Within rVV10, Al7Ga in Fm-3m (remark: doubtful: it includes the strain energy of another functional's geometry) is found to have a mixing energy relative to Al and Ga in the Fm-3m structure of 22.28 meV atom⁻¹.